Within ωB97X-D3(BJ), gaseous In(NMe2)⁻ (doublet, anion of: (dimethylamido)indium) (remark: more diffuse functions might bind the anion more) is found to have a zero-point energy correction of 2.171 eV.